Formula, Symmetry, System, Method, Calculated band gap [eV], measured
NbCoSi2, "Pmmm, no. 47", in the unit cell of HfCoSi2, PBEsol, 0.0, -
WMo3S8, Cm, +2% uniaxial strain along [010], PBE+D3(BJ), 0.8, -
PrBiSe2Cl2, "P4mm, no. 99", -, PBE+D3(BJ), 0.2, -
CaMgCuS3, "P-62c, no. 190", -, PBEsol, 0.0, -
Hf2GeSiO8, "I-4, no. 82", "(110) biaxial strain, ε = +1.5%", HSE06@PBE, 6.2, -
LuInO3, "P6_3/mmc, no. 194", -, PBE+D3, 1.7, -
PbSnO2Te, "I4mm, no. 107", -, r²SCAN+rVV10, 0.0, -
B1 NaCl, -, under 1 GPa, HSE06@PBE, 6.7, NaCl (Fm-3m) at ambient pressure: band gap 9.0 eV (approximate value)